First-principles data

1. C<sub>2</sub>H<sub>6</sub>Zn [P2<sub>1</sub>/c]: SCAN+rVV10 (remark: doubtful: it includes the strain energy of another functional's geometry) E<sub>form</sub> -0.1 eV/atom
2. CuVF<sub>6</sub> [R-3]: PET-MAD-S 1.6+D3(BJ) (machine-learned potential) E<sub>form</sub> -2.6 eV/atom